{"compound": "SrPdSb", "space_group": "I41md", "system": "neutral Sr vacancy, 30-atom cell, from the pure elements", "method": "r²SCAN", "energy of formation [eV]": 4.14}
{"compound": "HfV6Ga6", "space_group": "Immm", "system": "neutral V vacancy (site 1 of 2), 26-atom cell, from the pure elements", "method": "rev-vdW-DF2", "remark": "doubtful: it includes the strain energy of another functional's geometry", "energy of formation [eV]": 2.01}
{"compound": "ScRhZn4", "space_group": "F-43m", "system": "neutral B interstitial, 24-atom cell, from the pure elements", "method": "r²SCAN", "energy of formation [eV]": 2.84}
{"compound": "monoclinic Al9CuNiPt4", "space_group": "Cm", "system": "neutral Pt vacancy defect (site 1 of 4), 45 atoms per supercell, pure elements as reference", "method": "PET-OMat-S (machine-learned potential)", "energy of formation [eV]": 2.39}